DFT results

We ran MACE-MPA-0 (machine-learned potential) on tetragonal MnRh2Al4 in P4/mmm, #123 and found that its volume is 15 Å³ per atom.

When tetragonal SrLaRu2Ge2 in P4mm, #99 (sheared by +2.25% between the [100] and [001] axes) is calculated with v2-sregTM, the density of states within about 0.2 eV of the Fermi level is 0.750 states/eV per atom.

When trigonal Hf2SnSSe5 in P3m1, #156 ((0001) biaxial strain, ε_∥ = +2%, ε_⊥ = 0) is calculated with HSE06+D3, the computed band gap is 1.3 eV.

When Ni3Sn in Pm-3m (on the lattice of Ni3Fe) is calculated with PBEsol, the density of states within about 0.2 eV of the Fermi level is 0.542 states/eV per atom, the mean Fermi velocity is 1.910 10⁵ m/s, the shear modulus (Hill average) is 151.5 GPa, the Young's modulus (Hill average) is 402.2 GPa, the elastic constant C11 is 520.3 GPa and the elastic constant C12 is 322.7 GPa.